With r²SCAN, we obtain for an In atom (bonded to 6 O; 3.36 Å from the defect) (the higher in shift of 2 such) at an O vacancy holding two H (charge 0; as two H on metals; the missing O was bonded to 2 Ga and 1 Zn; nearest metals Ga at 1.9 Å, Zn at 2.1 Å, Ga at 2.2 Å, In at 3.4 Å and Ga at 3.7 Å) in InGaZnO4 (amorphous, low density, 5.24 g/cm³) (remark: not checked against measurements; a learned potential made the glass; with the core hole its sign may differ) an initial-state ΔBE(In 1s) vs. the In mean in the defect-free film of 0.14 eV and a change in the atom's initial-state In 1s binding energy on introducing the defect of -0.03 eV.